DFT results

crystal	symmetry	case	functional	result
Sn2SSe3	Cm	sheet, 2 layers	HSE06@PBE	calculated smallest direct gap 1.526 eV
monoclinic S4Se3TeW4	#6	chromium-for-tungsten substitution (site 2 of 4), 25% Cr	r2SCAN+rVV10	lattice constant a 5.585 Å; lattice constant b 3.246 Å; lattice constant c 13.04 Å; mean distance from the doped site to its 6 nearest neighbours 2.393 Å; change in volume per atom -2.196 %
CuTi	-	slab model of the (11-20) surface, about 8 Å thick, with Al for the outermost Ti	DFT-PBEsol	density of states within about 0.2 eV of the Fermi level 0.942 states/eV per atom
triclinic GeSSe5Sn2	#1	neutral antisite selenium on the germanium sublattice, 36-atom cell, from the pure elements	DFT (LDA)	formation energy 0.69 eV